Simulation summary

## CH3CH(O)CH2NCH2(ads) → CH3CH(O)CH2NCH(ads) + H(ads) on Ni-terminated δ-Ni2Si(100) (axes b < a < c)
harmonic transition-state theory on r2SCAN+rVV10//rev-vdW-DF2 results
remark: the same calculation in rev-vdW-DF2 missed its lab check on barriers
log10 of the forward rate constant in s⁻¹ (200 °C): 10.0
log10 of the forward rate constant in s⁻¹ (300 °C): 10.4
log10 of the forward rate constant in s⁻¹ (400 °C): 10.7
log10 of the backward rate constant in s⁻¹ (300 °C, per site at unit coverages): 9.7

## CH2CH dissociation into CH2 and CH on the Al-terminated (110) surface of γ-TiAl
harmonic transition-state theory on optB88-vdW//rev-vdW-DF2 results
remark: the same calculation in rev-vdW-DF2 missed its lab check on barriers
log10 of the forward rate constant in s⁻¹ (200 °C): 4.8
log10 of the forward rate constant in s⁻¹ (300 °C): 6.3
log10 of the forward rate constant in s⁻¹ (400 °C): 7.4
log10 of the backward rate constant in s⁻¹ (300 °C, per site at unit coverages): -1.1

## cyclo[C(CHC)CHCHCHCH]* + O* → cyclo[C(CHC)CCHCHCH]* + OH* on Ru(0001)
harmonic transition-state theory on rev-vdW-DF2 results
remark: this method missed its lab check on barriers
log10 of the forward rate constant in s⁻¹ (200 °C, per site at unit coverages): -6.4
log10 of the forward rate constant in s⁻¹ (300 °C, per site at unit coverages): -3.1
log10 of the forward rate constant in s⁻¹ (400 °C, per site at unit coverages): -0.7
log10 of the backward rate constant in s⁻¹ (300 °C, per site at unit coverages): 7.7

## the reaction BHF2* → BF2* + H* on Mo(321)
harmonic transition-state theory on optB88-vdW//rev-vdW-DF2 results
remark: the same calculation in rev-vdW-DF2 missed its lab check on barriers
log10 of the forward rate constant in s⁻¹ (200 °C): 11.8
log10 of the forward rate constant in s⁻¹ (300 °C): 12.1
log10 of the forward rate constant in s⁻¹ (400 °C): 12.3
log10 of the backward rate constant in s⁻¹ (300 °C, per site at unit coverages): 9.5
log10 of the reaction probability per collision from the gas (300 °C): 0.0